With rSCAN, we obtain for ordered PbSi0.25Ge0.75 (#25) a density of states within about 0.2 eV of the Fermi level of 0.446 states/eV per atom.
With PBEsol+SOC, we obtain for Ta4Ti (#166) (ε_biax = -1.2% in the (0001) plane) a calculated band gap of 0.00 eV.